Relaxed structures from a DFT study of these cases:
- a layer of atomic O on the Ru(10-10) surface; 4.3 O atoms/nm²
- subsurface interstitial O under the Ru(10-10) surface
- inward diffusion of O at the Ru(10-10) surface
- outward diffusion of O at the Ru(10-10) surface
- the transition state for diffusion of O into the Ru(10-10) surface

They can include metastable forms, forms that only their symmetry keeps from distorting, and reference structures, such as a clean host or a free molecule. Many lattices were held, and may come from another functional. Learned potentials proposed many of the starting structures, and made any amorphous part.

A slab (3 O and 60 Ru atoms), relaxed in rev-vdW-DF2 with the first 18 atoms held:
63
Lattice="8.127 0 0 0 8.5463 0 0 0 23.7" pbc="T T F"
Ru 1.355 1.068 5.5
Ru 4.064 1.068 5.5
Ru 6.772 1.068 5.5
Ru 1.355 5.341 5.5
Ru 4.064 5.341 5.5
Ru 6.772 5.341 5.5
Ru 0 3.205 6.282
Ru 2.709 3.205 6.282
Ru 5.418 3.205 6.282
Ru 0 7.478 6.282
Ru 2.709 7.478 6.282
Ru 5.418 7.478 6.282
Ru 0 1.068 7.846
Ru 2.709 1.068 7.846
Ru 5.418 1.068 7.846
Ru 0 5.341 7.846
Ru 2.709 5.341 7.846
Ru 5.418 5.341 7.846
Ru 1.354 3.205 8.596
Ru 4.064 3.201 8.597
Ru 6.773 3.206 8.596
Ru 1.355 7.477 8.596
Ru 4.064 7.478 8.597
Ru 6.772 7.479 8.596
Ru 1.351 1.068 10.176
Ru 4.065 1.069 10.181
Ru 6.774 1.065 10.182
Ru 1.356 5.342 10.179
Ru 4.061 5.348 10.18
Ru 6.771 5.337 10.183
Ru 2.708 3.204 10.946
Ru 2.709 7.482 10.948
Ru -0.001 3.206 10.96
Ru 5.419 3.205 10.964
Ru 5.418 7.48 10.967
Ru 8.125 7.479 10.96
Ru 2.711 1.075 12.544
Ru 2.708 5.34 12.533
Ru 5.422 5.339 12.549
Ru 8.126 5.338 12.55
Ru 0.001 1.067 12.55
Ru 5.42 1.074 12.563
Ru 1.356 3.209 13.302
Ru 4.061 3.229 13.285
Ru 6.767 3.167 13.297
Ru 6.777 7.432 13.29
Ru 1.352 7.48 13.296
Ru 4.071 7.511 13.314
Ru 1.367 1.08 14.837
Ru 4.031 5.377 14.842
Ru 6.798 1.048 14.856
Ru 4.046 1.092 14.864
Ru 6.781 5.323 14.854
Ru 1.375 5.356 14.853
Ru 0.015 3.208 15.597
Ru 2.718 3.198 15.608
Ru 5.387 3.245 15.621
Ru 2.686 7.438 15.551
Ru 0.056 7.514 15.625
Ru 5.403 7.453 15.587
O 4.053 2.088 16.639
O 6.825 4.304 16.629
O 6.747 8.537 16.603

A slab (3 O and 60 Ru atoms), relaxed in rev-vdW-DF2 with the first 18 atoms held:
63
Lattice="8.127 0 0 0 8.5463 0 0 0 23.7" pbc="T T F"
Ru 1.355 1.068 5.5
Ru 4.064 1.068 5.5
Ru 6.772 1.068 5.5
Ru 1.355 5.341 5.5
Ru 4.064 5.341 5.5
Ru 6.772 5.341 5.5
Ru 0 3.205 6.282
Ru 2.709 3.205 6.282
Ru 5.418 3.205 6.282
Ru 0 7.478 6.282
Ru 2.709 7.478 6.282
Ru 5.418 7.478 6.282
Ru 0 1.068 7.846
Ru 2.709 1.068 7.846
Ru 5.418 1.068 7.846
Ru 0 5.341 7.846
Ru 2.709 5.341 7.846
Ru 5.418 5.341 7.846
Ru 1.355 3.205 8.598
Ru 4.062 3.202 8.598
Ru 6.773 3.207 8.595
Ru 1.356 7.479 8.597
Ru 4.063 7.477 8.598
Ru 6.772 7.477 8.596
Ru 1.352 1.069 10.182
Ru 4.064 1.07 10.182
Ru 6.773 1.064 10.175
Ru 1.359 5.338 10.181
Ru 4.06 5.348 10.181
Ru 6.774 5.342 10.182
Ru 0.001 3.205 10.956
Ru 2.708 3.203 10.958
Ru 5.417 3.206 10.952
Ru 0.001 7.478 10.957
Ru 2.709 7.483 10.961
Ru 5.418 7.479 10.955
Ru 0.003 1.061 12.548
Ru 5.417 1.078 12.542
Ru -0.001 5.333 12.549
Ru 2.706 5.341 12.539
Ru 5.419 5.342 12.544
Ru 2.71 1.072 12.568
Ru 1.356 3.191 13.323
Ru 4.075 3.234 13.289
Ru 6.772 3.198 13.279
Ru 6.777 7.448 13.302
Ru 1.349 7.47 13.282
Ru 4.06 7.515 13.32
Ru 6.765 1.049 14.82
Ru 1.359 5.339 14.832
Ru 4.062 5.383 14.839
Ru 1.334 1.079 14.874
Ru 4.084 1.09 14.869
Ru 6.772 5.339 14.892
Ru 5.435 3.177 15.629
Ru 8.056 3.181 15.585
Ru 2.769 3.267 15.577
Ru 2.688 7.42 15.584
Ru 0.008 7.503 15.613
Ru 5.43 7.484 15.551
O 1.4 0.025 16.615
O 3.99 2.104 16.641
O 6.801 4.318 16.656

A slab (3 O and 60 Ru atoms), relaxed in rev-vdW-DF2 with the first 18 atoms held:
63
Lattice="8.127 0 0 0 8.5463 0 0 0 23.7" pbc="T T F"
Ru 1.355 1.068 5.5
Ru 4.064 1.068 5.5
Ru 6.772 1.068 5.5
Ru 1.355 5.341 5.5
Ru 4.064 5.341 5.5
Ru 6.772 5.341 5.5
Ru 0 3.205 6.282
Ru 2.709 3.205 6.282
Ru 5.418 3.205 6.282
Ru 0 7.478 6.282
Ru 2.709 7.478 6.282
Ru 5.418 7.478 6.282
Ru 0 1.068 7.846
Ru 2.709 1.068 7.846
Ru 5.418 1.068 7.846
Ru 0 5.341 7.846
Ru 2.709 5.341 7.846
Ru 5.418 5.341 7.846
Ru 1.355 3.203 8.599
Ru 4.063 3.205 8.595
Ru 6.772 3.203 8.599
Ru 1.355 7.476 8.598
Ru 4.063 7.478 8.593
Ru 6.772 7.476 8.598
Ru 1.349 1.069 10.185
Ru 4.063 1.065 10.179
Ru 6.776 1.069 10.185
Ru 1.351 5.341 10.181
Ru 4.063 5.336 10.187
Ru 6.776 5.341 10.181
Ru -0.001 3.207 10.953
Ru 2.705 3.205 10.963
Ru 5.421 3.205 10.963
Ru 0 7.481 10.952
Ru 2.706 7.477 10.956
Ru 5.42 7.477 10.956
Ru 2.717 1.061 12.541
Ru 5.408 1.061 12.541
Ru 8.126 1.079 12.538
Ru 2.7 5.333 12.546
Ru 5.425 5.333 12.547
Ru 8.126 5.352 12.544
Ru 1.367 3.206 13.323
Ru 4.062 3.166 13.276
Ru 6.757 3.206 13.323
Ru 4.062 7.446 13.275
Ru 1.367 7.498 13.307
Ru 6.758 7.498 13.307
Ru 4.062 1.062 14.841
Ru 4.063 5.327 14.841
Ru 1.322 1.113 14.895
Ru 6.803 1.112 14.895
Ru 1.322 5.365 14.852
Ru 6.804 5.365 14.852
Ru 8.126 7.479 15.545
Ru 2.729 3.21 15.601
Ru 5.396 3.209 15.601
Ru -0.001 3.259 15.592
Ru 2.741 7.445 15.577
Ru 5.384 7.445 15.577
O 8.126 0.782 16.422
O 4.062 0.036 16.6
O 4.063 4.327 16.613

A slab (3 O and 60 Ru atoms), relaxed in rev-vdW-DF2 with the first 18 atoms held:
63
Lattice="8.127 0 0 0 8.5463 0 0 0 23.7" pbc="T T F"
Ru 1.355 1.068 5.5
Ru 4.064 1.068 5.5
Ru 6.772 1.068 5.5
Ru 1.355 5.341 5.5
Ru 4.064 5.341 5.5
Ru 6.772 5.341 5.5
Ru 0 3.205 6.282
Ru 2.709 3.205 6.282
Ru 5.418 3.205 6.282
Ru 0 7.478 6.282
Ru 2.709 7.478 6.282
Ru 5.418 7.478 6.282
Ru 0 1.068 7.846
Ru 2.709 1.068 7.846
Ru 5.418 1.068 7.846
Ru 0 5.341 7.846
Ru 2.709 5.341 7.846
Ru 5.418 5.341 7.846
Ru 1.355 3.204 8.6
Ru 4.062 3.204 8.596
Ru 6.774 3.204 8.603
Ru 1.353 7.48 8.596
Ru 4.063 7.476 8.596
Ru 6.775 7.479 8.599
Ru 1.359 1.072 10.19
Ru 4.066 1.065 10.17
Ru 6.771 1.073 10.185
Ru 1.355 5.337 10.18
Ru 4.062 5.338 10.179
Ru 6.771 5.341 10.187
Ru 5.422 7.475 10.945
Ru 0.001 3.203 10.967
Ru 2.713 3.206 10.964
Ru 5.417 3.209 10.953
Ru 2.702 7.471 10.953
Ru 8.126 7.479 10.96
Ru 2.661 1.037 12.529
Ru 5.458 1.058 12.513
Ru 0.002 5.345 12.534
Ru 2.712 5.343 12.543
Ru 5.421 5.346 12.542
Ru 0.002 1.065 12.567
Ru 1.348 3.205 13.326
Ru 6.787 3.229 13.312
Ru 4.067 3.261 13.342
Ru 4.051 7.446 13.302
Ru 1.342 7.458 13.315
Ru 6.781 7.476 13.327
O 4.062 1.308 13.957
Ru 1.316 1.094 14.914
Ru 6.747 1.103 14.909
Ru 1.343 5.322 14.869
Ru 6.798 5.347 14.854
Ru 4.068 5.38 14.852
Ru 8.124 3.243 15.572
Ru 2.68 7.445 15.59
Ru 5.406 7.418 15.565
Ru 8.116 7.464 15.609
Ru 2.652 3.311 15.684
Ru 5.497 3.345 15.717
Ru 4.3 1.058 15.862
O 1.344 8.544 16.627
O 4.033 2.658 16.987

A slab (3 O and 60 Ru atoms), relaxed in rev-vdW-DF2 with the first 18 atoms held:
63
Lattice="8.127 0 0 0 8.5463 0 0 0 23.7" pbc="T T F"
Ru 1.355 1.068 5.5
Ru 4.064 1.068 5.5
Ru 6.772 1.068 5.5
Ru 1.355 5.341 5.5
Ru 4.064 5.341 5.5
Ru 6.772 5.341 5.5
Ru 0 3.205 6.282
Ru 2.709 3.205 6.282
Ru 5.418 3.205 6.282
Ru 0 7.478 6.282
Ru 2.709 7.478 6.282
Ru 5.418 7.478 6.282
Ru 0 1.068 7.846
Ru 2.709 1.068 7.846
Ru 5.418 1.068 7.846
Ru 0 5.341 7.846
Ru 2.709 5.341 7.846
Ru 5.418 5.341 7.846
Ru 1.356 3.207 8.602
Ru 4.063 3.207 8.601
Ru 6.771 3.207 8.6
Ru 1.358 7.478 8.593
Ru 4.063 7.473 8.593
Ru 6.769 7.475 8.593
Ru 1.358 1.075 10.178
Ru 4.064 1.069 10.182
Ru 6.767 1.076 10.173
Ru 1.347 5.333 10.202
Ru 4.066 5.337 10.203
Ru 6.781 5.34 10.202
Ru 0.002 7.502 10.925
Ru 5.417 7.478 10.946
Ru 2.71 3.195 10.981
Ru 5.417 3.197 10.971
Ru 8.125 3.2 10.965
Ru 2.714 7.478 10.956
Ru 0.002 1.082 12.545
Ru 5.426 1.083 12.544
Ru 8.119 5.354 12.463
Ru 2.707 1.07 12.551
Ru 2.717 5.32 12.551
Ru 5.401 5.321 12.551
Ru 1.392 7.506 13.232
Ru 4.064 3.181 13.314
Ru 4.059 7.487 13.301
Ru 6.74 7.526 13.252
Ru 1.36 3.173 13.351
Ru 6.752 3.222 13.358
O 8.015 5.788 14.481
Ru 6.762 1.004 14.845
Ru 1.332 0.986 14.87
Ru 4.07 1.049 14.875
Ru 4.039 5.391 14.86
Ru 1.608 5.115 15.095
Ru 6.413 5.086 15.256
Ru 5.422 7.462 15.534
Ru 0 3.056 15.613
Ru 2.745 7.441 15.592
Ru 8.084 7.428 15.572
Ru 2.639 3.043 15.701
Ru 5.505 2.95 15.77
O 1.311 8.45 16.601
O 4.01 2.079 16.733

A slab (3 O and 60 Ru atoms), relaxed in rev-vdW-DF2 with the first 18 atoms held:
63
Lattice="8.127 0 0 0 8.5463 0 0 0 23.7" pbc="T T F"
Ru 1.355 1.068 5.5
Ru 4.064 1.068 5.5
Ru 6.772 1.068 5.5
Ru 1.355 5.341 5.5
Ru 4.064 5.341 5.5
Ru 6.772 5.341 5.5
Ru 0 3.205 6.282
Ru 2.709 3.205 6.282
Ru 5.418 3.205 6.282
Ru 0 7.478 6.282
Ru 2.709 7.478 6.282
Ru 5.418 7.478 6.282
Ru 0 1.068 7.846
Ru 2.709 1.068 7.846
Ru 5.418 1.068 7.846
Ru 0 5.341 7.846
Ru 2.709 5.341 7.846
Ru 5.418 5.341 7.846
Ru 1.349 3.216 8.568
Ru 4.067 3.216 8.566
Ru 6.772 3.221 8.616
Ru 1.353 7.46 8.612
Ru 4.067 7.461 8.615
Ru 6.773 7.478 8.619
Ru 1.204 1.191 10.125
Ru 4.211 1.192 10.123
Ru 6.771 1.054 10.231
Ru 1.301 5.258 10.175
Ru 4.117 5.265 10.173
Ru 6.773 5.343 10.212
Ru 2.708 3.218 11.024
Ru 5.445 3.218 11.024
Ru 8.095 3.217 11.022
Ru 2.707 7.115 10.998
Ru 5.423 7.458 10.976
Ru 8.122 7.46 10.978
O 2.709 0.454 11.058
Ru 0.006 1.055 12.605
Ru 5.408 1.067 12.602
Ru 8.119 5.344 12.589
Ru 5.42 5.351 12.587
Ru 2.706 5.273 12.667
Ru 2.707 1.172 12.845
Ru 1.354 7.439 13.35
Ru 6.775 7.48 13.346
Ru 1.316 3.211 13.424
Ru 4.103 3.244 13.383
Ru 6.762 3.215 13.36
Ru 4.05 7.481 13.382
Ru 6.763 1.069 14.907
Ru 1.323 5.328 14.92
Ru 6.765 5.346 14.928
Ru 4.086 5.367 14.917
Ru 1.303 1.068 14.981
Ru 4.091 1.08 14.987
Ru 8.068 3.231 15.637
Ru 2.678 7.42 15.649
Ru 5.454 7.46 15.6
Ru 5.428 3.202 15.703
Ru 2.722 3.285 15.672
Ru 8.099 7.484 15.675
O 4.027 2.15 16.708
O 1.366 8.533 16.699

A slab (3 O and 60 Ru atoms), relaxed in rev-vdW-DF2 with the first 18 atoms held:
63
Lattice="8.127 0 0 0 8.5463 0 0 0 23.7" pbc="T T F"
Ru 1.355 1.068 5.5
Ru 4.064 1.068 5.5
Ru 6.772 1.068 5.5
Ru 1.355 5.341 5.5
Ru 4.064 5.341 5.5
Ru 6.772 5.341 5.5
Ru 0 3.205 6.282
Ru 2.709 3.205 6.282
Ru 5.418 3.205 6.282
Ru 0 7.478 6.282
Ru 2.709 7.478 6.282
Ru 5.418 7.478 6.282
Ru 0 1.068 7.846
Ru 2.709 1.068 7.846
Ru 5.418 1.068 7.846
Ru 0 5.341 7.846
Ru 2.709 5.341 7.846
Ru 5.418 5.341 7.846
Ru 1.354 3.206 8.609
Ru 4.057 3.204 8.593
Ru 6.777 3.206 8.595
Ru 1.356 7.474 8.609
Ru 4.049 7.472 8.591
Ru 6.789 7.472 8.592
Ru 1.355 1.068 10.202
Ru 4.03 1.085 10.167
Ru 6.804 1.083 10.165
Ru 1.355 5.329 10.206
Ru 4.062 5.321 10.185
Ru 6.771 5.318 10.188
Ru 5.417 7.591 10.77
Ru 5.416 3.134 10.914
Ru 0.008 3.203 10.976
Ru 2.701 3.201 10.986
Ru 0.002 7.469 10.986
Ru 2.711 7.467 10.997
O 5.415 6.885 12.549
Ru 0.03 1.075 12.572
Ru 2.68 1.083 12.586
Ru 5.416 1.079 12.584
Ru 5.421 4.991 12.566
Ru 0.003 5.319 12.581
Ru 2.708 5.31 12.586
Ru 1.362 7.447 13.289
Ru 4.016 3.133 13.364
Ru 6.826 3.128 13.373
Ru 1.357 3.185 13.357
Ru 3.907 7.608 13.49
Ru 6.947 7.579 13.475
Ru 1.331 1.059 14.923
Ru 1.334 5.324 14.889
Ru 4.077 5.331 14.876
Ru 6.771 5.309 14.905
Ru 4.079 1.111 14.998
Ru 6.77 1.102 14.955
Ru 8.105 3.226 15.623
Ru 5.441 7.427 15.624
Ru 5.453 3.187 15.705
Ru 2.716 3.274 15.655
Ru 2.701 7.426 15.685
Ru 8.08 7.484 15.726
O 4.011 2.181 16.731
O 1.373 8.545 16.668

A slab (3 O and 60 Ru atoms), relaxed in rev-vdW-DF2 with the first 18 atoms held:
63
Lattice="8.127 0 0 0 8.5463 0 0 0 23.7" pbc="T T F"
Ru 1.355 1.068 5.5
Ru 4.064 1.068 5.5
Ru 6.772 1.068 5.5
Ru 1.355 5.341 5.5
Ru 4.064 5.341 5.5
Ru 6.772 5.341 5.5
Ru 0 3.205 6.282
Ru 2.709 3.205 6.282
Ru 5.418 3.205 6.282
Ru 0 7.478 6.282
Ru 2.709 7.478 6.282
Ru 5.418 7.478 6.282
Ru 0 1.068 7.846
Ru 2.709 1.068 7.846
Ru 5.418 1.068 7.846
Ru 0 5.341 7.846
Ru 2.709 5.341 7.846
Ru 5.418 5.341 7.846
Ru 1.354 3.198 8.561
Ru 4.065 3.205 8.604
Ru 6.771 3.207 8.602
Ru 1.356 7.487 8.602
Ru 4.066 7.482 8.599
Ru 6.769 7.481 8.598
Ru 1.355 5.384 10.124
Ru 4.071 1.044 10.195
Ru 6.769 1.045 10.189
Ru 1.355 1.059 10.197
Ru 4.084 5.375 10.184
Ru 6.751 5.369 10.184
Ru 2.861 3.162 10.886
Ru 7.976 3.163 10.884
Ru 5.418 3.205 10.983
Ru 2.713 7.491 10.989
Ru 5.419 7.48 10.985
Ru 8.124 7.489 10.98
O 1.355 3.908 11.923
Ru 0.003 1.058 12.602
Ru 2.706 1.069 12.613
Ru 5.416 1.064 12.59
Ru 5.411 5.346 12.584
Ru 2.753 5.395 12.617
Ru 8.072 5.395 12.618
Ru 4.081 3.208 13.35
Ru 1.352 7.475 13.343
Ru 6.778 7.487 13.348
Ru 6.759 3.192 13.377
Ru 4.054 7.512 13.361
Ru 1.357 3.086 13.683
Ru 4.085 1.076 14.932
Ru 6.773 1.053 14.912
Ru 1.326 5.342 14.946
Ru 6.766 5.342 14.923
Ru 4.08 5.355 14.893
Ru 1.341 0.981 14.982
Ru 5.443 7.466 15.598
Ru 5.415 3.189 15.673
Ru 8.037 3.235 15.698
Ru 2.774 3.275 15.718
Ru 2.717 7.402 15.658
Ru 8.077 7.473 15.701
O 4.071 2.098 16.706
O 1.387 8.484 16.717

A slab (3 O and 60 Ru atoms), relaxed in rev-vdW-DF2 with the first 18 atoms held:
63
Lattice="8.127 0 0 0 8.5463 0 0 0 23.7" pbc="T T F"
Ru 1.355 1.068 5.5
Ru 4.064 1.068 5.5
Ru 6.772 1.068 5.5
Ru 1.355 5.341 5.5
Ru 4.064 5.341 5.5
Ru 6.772 5.341 5.5
Ru 0 3.205 6.282
Ru 2.709 3.205 6.282
Ru 5.418 3.205 6.282
Ru 0 7.478 6.282
Ru 2.709 7.478 6.282
Ru 5.418 7.478 6.282
Ru 0 1.068 7.846
Ru 2.709 1.068 7.846
Ru 5.418 1.068 7.846
Ru 0 5.341 7.846
Ru 2.709 5.341 7.846
Ru 5.418 5.341 7.846
Ru 1.36 3.217 8.565
Ru 4.063 3.219 8.617
Ru 6.768 3.217 8.565
Ru 1.36 7.46 8.615
Ru 4.063 7.478 8.622
Ru 6.768 7.46 8.616
Ru 1.512 1.194 10.12
Ru 6.623 1.192 10.117
Ru 4.068 1.056 10.239
Ru 1.413 5.255 10.172
Ru 6.714 5.258 10.17
Ru 4.062 5.35 10.213
O 0.005 0.439 11.023
Ru 0 3.219 11.011
Ru 2.74 3.218 11.034
Ru 5.387 3.219 11.026
Ru 0.002 7.101 10.988
Ru 2.715 7.459 10.988
Ru 5.412 7.457 10.98
Ru 2.704 1.06 12.624
Ru 5.422 1.067 12.605
Ru 2.715 5.346 12.597
Ru 5.411 5.348 12.591
Ru 0.002 5.267 12.667
Ru 0.003 1.165 12.805
Ru 4.068 3.235 13.342
Ru 1.397 3.203 13.424
Ru 6.732 3.226 13.403
Ru 1.344 7.439 13.353
Ru 4.058 7.507 13.371
Ru 6.777 7.456 13.364
Ru 4.088 1.091 14.935
Ru 6.761 1.076 14.945
Ru 1.345 5.321 14.921
Ru 6.764 5.347 14.948
Ru 4.079 5.365 14.905
Ru 1.356 1.071 14.971
Ru 8.095 3.25 15.647
Ru 2.688 7.427 15.642
Ru 5.439 7.456 15.601
Ru 5.424 3.205 15.704
Ru 2.753 3.269 15.673
Ru 8.116 7.484 15.672
O 4.038 2.111 16.698
O 1.381 8.539 16.696

A slab (3 O and 60 Ru atoms), relaxed in rev-vdW-DF2 with the first 18 atoms held:
63
Lattice="8.127 0 0 0 8.5463 0 0 0 23.7" pbc="T T F"
Ru 1.355 1.068 5.5
Ru 4.064 1.068 5.5
Ru 6.772 1.068 5.5
Ru 1.355 5.341 5.5
Ru 4.064 5.341 5.5
Ru 6.772 5.341 5.5
Ru 0 3.205 6.282
Ru 2.709 3.205 6.282
Ru 5.418 3.205 6.282
Ru 0 7.478 6.282
Ru 2.709 7.478 6.282
Ru 5.418 7.478 6.282
Ru 0 1.068 7.846
Ru 2.709 1.068 7.846
Ru 5.418 1.068 7.846
Ru 0 5.341 7.846
Ru 2.709 5.341 7.846
Ru 5.418 5.341 7.846
Ru 1.354 3.206 8.597
Ru 4.061 3.203 8.596
Ru 6.774 3.203 8.596
Ru 1.354 7.482 8.597
Ru 4.064 7.478 8.595
Ru 6.773 7.478 8.596
Ru 1.355 1.07 10.184
Ru 4.063 1.067 10.179
Ru 6.773 1.068 10.179
Ru 1.355 5.336 10.181
Ru 4.063 5.347 10.18
Ru 6.772 5.346 10.181
Ru 5.418 3.202 10.95
Ru 2.71 3.201 10.959
Ru 8.126 3.201 10.959
Ru 0 7.48 10.96
Ru 2.709 7.481 10.96
Ru 5.418 7.482 10.953
Ru 0 5.337 12.538
Ru 2.708 5.337 12.538
Ru 5.418 5.348 12.532
Ru 0.002 1.065 12.565
Ru 2.707 1.066 12.565
Ru 5.417 1.08 12.551
Ru 1.354 3.186 13.325
Ru 4.075 3.218 13.279
Ru 6.761 3.217 13.279
Ru 1.355 7.45 13.283
Ru 4.059 7.494 13.312
Ru 6.776 7.494 13.312
Ru 1.355 5.321 14.838
Ru 4.073 5.358 14.843
Ru 6.763 5.358 14.843
Ru 1.355 1.059 14.851
Ru 4.074 1.064 14.865
Ru 6.762 1.063 14.865
Ru 2.765 3.27 15.562
Ru 8.071 3.271 15.562
Ru 5.418 7.428 15.564
Ru 0.006 7.459 15.595
Ru 2.703 7.459 15.595
Ru 5.418 3.171 15.683
O 1.354 0.021 16.602
O 3.949 2.076 16.621
O 6.888 2.076 16.621

A slab (3 O and 60 Ru atoms), relaxed in rev-vdW-DF2 with the first 18 atoms held:
63
Lattice="8.127 0 0 0 8.5463 0 0 0 23.7" pbc="T T F"
Ru 1.355 1.068 5.5
Ru 4.064 1.068 5.5
Ru 6.772 1.068 5.5
Ru 1.355 5.341 5.5
Ru 4.064 5.341 5.5
Ru 6.772 5.341 5.5
Ru 0 3.205 6.282
Ru 2.709 3.205 6.282
Ru 5.418 3.205 6.282
Ru 0 7.478 6.282
Ru 2.709 7.478 6.282
Ru 5.418 7.478 6.282
Ru 0 1.068 7.846
Ru 2.709 1.068 7.846
Ru 5.418 1.068 7.846
Ru 0 5.341 7.846
Ru 2.709 5.341 7.846
Ru 5.418 5.341 7.846
Ru 1.353 3.2 8.598
Ru 4.063 3.202 8.595
Ru 6.773 3.2 8.596
Ru 1.353 7.484 8.599
Ru 4.063 7.479 8.597
Ru 6.776 7.479 8.596
Ru 1.371 1.067 10.216
Ru 4.054 1.067 10.194
Ru 6.759 1.068 10.192
Ru 1.358 5.337 10.181
Ru 4.061 5.343 10.179
Ru 6.773 5.342 10.179
Ru 5.409 3.207 10.948
Ru 5.414 7.475 10.941
Ru 2.716 3.211 10.961
Ru 8.125 3.208 10.953
Ru -0.001 7.478 10.958
Ru 2.712 7.467 10.958
Ru 2.702 1.062 12.537
Ru 5.425 1.078 12.508
Ru 0 5.341 12.534
Ru 2.718 5.338 12.549
Ru 5.421 5.345 12.542
Ru 8.121 1.064 12.554
Ru 1.36 3.2 13.269
Ru 4.068 3.22 13.328
Ru 6.773 3.198 13.266
Ru 1.343 7.452 13.286
Ru 4.087 7.482 13.323
Ru 6.779 7.487 13.303
Ru 4.083 5.348 14.844
Ru 6.792 5.305 14.844
O 3.262 0.654 14.912
Ru 6.592 1.081 14.876
Ru 1.213 1.163 14.917
Ru 1.347 5.286 14.867
Ru 8.109 3.213 15.538
Ru 5.468 7.372 15.544
Ru 5.427 3.276 15.618
Ru 2.739 7.361 15.566
Ru 8.084 7.458 15.584
Ru 2.715 3.27 15.655
Ru 4.483 1.07 16.296
O 1.323 8.462 16.591
O 4.068 2.932 17.079

A slab (3 O and 60 Ru atoms), relaxed in rev-vdW-DF2 with the first 18 atoms held:
63
Lattice="8.127 0 0 0 8.5463 0 0 0 23.7" pbc="T T F"
Ru 1.355 1.068 5.5
Ru 4.064 1.068 5.5
Ru 6.772 1.068 5.5
Ru 1.355 5.341 5.5
Ru 4.064 5.341 5.5
Ru 6.772 5.341 5.5
Ru 0 3.205 6.282
Ru 2.709 3.205 6.282
Ru 5.418 3.205 6.282
Ru 0 7.478 6.282
Ru 2.709 7.478 6.282
Ru 5.418 7.478 6.282
Ru 0 1.068 7.846
Ru 2.709 1.068 7.846
Ru 5.418 1.068 7.846
Ru 0 5.341 7.846
Ru 2.709 5.341 7.846
Ru 5.418 5.341 7.846
Ru 1.354 3.206 8.601
Ru 4.063 3.205 8.601
Ru 6.772 3.209 8.603
Ru 1.352 7.479 8.593
Ru 4.066 7.475 8.594
Ru 6.772 7.472 8.592
Ru 1.352 1.074 10.18
Ru 4.068 1.073 10.178
Ru 6.776 1.071 10.173
Ru 1.364 5.331 10.201
Ru 4.054 5.346 10.204
Ru 6.772 5.331 10.206
Ru 0.001 7.476 10.943
Ru 2.709 7.503 10.937
Ru 5.424 7.478 10.944
Ru 2.708 3.197 10.993
Ru 5.416 3.2 10.972
Ru 8.125 3.198 10.969
Ru 0.007 1.071 12.532
Ru 5.411 1.086 12.542
Ru 8.123 5.316 12.545
Ru 2.717 5.358 12.468
Ru 2.709 1.084 12.567
Ru 5.43 5.319 12.558
Ru 1.315 7.5 13.241
Ru 4.067 3.21 13.322
Ru 6.767 3.173 13.338
Ru 6.785 7.46 13.267
Ru 4.102 7.551 13.264
Ru 1.36 3.17 13.366
O 2.843 5.728 14.476
Ru 6.775 1.033 14.826
Ru 1.338 0.987 14.884
Ru 4.093 1.023 14.866
Ru 6.843 5.393 14.856
Ru 1.118 5.091 15.131
Ru 4.472 5.055 15.211
Ru 2.74 7.374 15.528
Ru 5.467 7.43 15.521
Ru 8.09 7.483 15.605
Ru 2.656 3.049 15.715
Ru 8.087 3.025 15.661
Ru 5.45 2.976 15.822
O 1.464 8.441 16.598
O 4.016 1.925 16.7

A slab (3 O and 60 Ru atoms), relaxed in rev-vdW-DF2 with the first 18 atoms held:
63
Lattice="8.127 0 0 0 8.5463 0 0 0 23.7" pbc="T T F"
Ru 1.355 1.068 5.5
Ru 4.064 1.068 5.5
Ru 6.772 1.068 5.5
Ru 1.355 5.341 5.5
Ru 4.064 5.341 5.5
Ru 6.772 5.341 5.5
Ru 0 3.205 6.282
Ru 2.709 3.205 6.282
Ru 5.418 3.205 6.282
Ru 0 7.478 6.282
Ru 2.709 7.478 6.282
Ru 5.418 7.478 6.282
Ru 0 1.068 7.846
Ru 2.709 1.068 7.846
Ru 5.418 1.068 7.846
Ru 0 5.341 7.846
Ru 2.709 5.341 7.846
Ru 5.418 5.341 7.846
Ru 1.353 3.205 8.6
Ru 4.063 3.205 8.597
Ru 6.77 3.204 8.591
Ru 1.355 7.48 8.597
Ru 4.064 7.478 8.598
Ru 6.772 7.478 8.596
Ru 1.357 1.069 10.189
Ru 4.061 1.068 10.183
Ru 6.774 1.074 10.176
Ru 1.359 5.341 10.184
Ru 6.779 5.339 10.178
Ru 4.059 5.351 10.185
Ru 5.42 7.48 10.948
Ru 0.009 3.202 10.964
Ru 2.707 3.207 10.96
Ru 5.409 3.205 10.969
Ru 0.003 7.478 10.954
Ru 2.71 7.479 10.969
Ru 2.716 1.061 12.548
Ru 5.428 1.061 12.541
Ru 8.117 1.06 12.542
Ru 8.124 5.338 12.521
Ru 5.423 5.353 12.53
Ru 2.713 5.344 12.555
Ru 1.336 3.189 13.311
Ru 4.1 3.226 13.253
Ru 6.76 3.223 13.304
Ru 1.353 7.446 13.299
Ru 4.059 7.503 13.323
Ru 6.791 7.484 13.296
Ru 6.767 1.077 14.84
Ru 1.304 1.042 14.875
Ru 4.11 1.081 14.888
O 2.571 2.626 14.906
Ru 1.332 5.312 14.913
Ru 4.14 5.42 14.853
Ru 6.775 5.387 14.869
Ru 7.978 3.249 15.59
Ru 2.692 7.42 15.606
Ru 0.011 7.452 15.603
Ru 5.437 7.502 15.562
Ru 5.491 3.204 15.655
Ru 2.924 3.966 16.299
O 1.378 0.001 16.633
O 4.152 2.308 16.71
